Ti₂GaN (space group P6₃/mmc), +0.75% uniaxial strain along [0001] by r²SCAN => mean strain normal to the load axis -0.189 %
Zr₃Ti₃GaBi₂ (space group P6̄2m), +0.8% biaxial strain in the (0001) plane by GGA-PBEsol => density of electronic states g(E) within roughly 0.2 eV on either side of the Fermi level 0.421 states/eV per atom, strain-induced change in total energy 1.561 meV per atom, mean in-plane stress σ∥ (positive = tensile) 1.513 GPa
YZnPb (space group P6₃/mmc), -0.75% biaxial strain in the (11-20) plane by PET-MAD-S 1.6 (machine-learned potential) => atomic volume 23.7 Å^3/atom
Ti₂FeCu₉ (space group P4/mmm) by r²SCAN (remark: doubtful) => net magnetization 0.50 μB/atom
Pb2CaB6O12 (space group R-3) by GGA-PBEsol => E_form -2.36 eV/atom
molybdenum monophosphide (space group P6̄m2) by r²SCAN => lattice constant a 3.235 Å, lattice parameter c 3.181 Å, ρ_calc 7.310 g/cc, avg. NN distance rNN 2.453 Å, distance from molybdenum to the closest atom in its first coordination shell 2.453 Å, largest Mo–ligand distance in the first coordination shell 2.453 Å [measured: a = 3.23, c = 3.2 Å (WC type), density = 7.34 g/cm³]
C₆HCl₂N₃O₆ (space group C2), at 1.5 GPa by r2SCAN+D3(BJ) (remark: doubtful) => reciprocal of the direction-averaged inverse hole effective mass 4.045 m_0
Sn₂H₂Cl₄ (space group P2₁/c) by r2SCAN+rVV10 => atomic volume 24.6 Å^3/atom